{"compound": "Mn_Ru at the Σ5 (310)[001] STGB of CsCl-type RuAl", "system": "replacing ruthenium 0.6 Å from the grain-boundary plane, one solute atom for every 0.84 nm²", "method": "r²SCAN", "remark": "not checked against measurements", "ΔE_seg from a substitutional site in bulk RuAl (negative = attractive) [eV]": 0.20}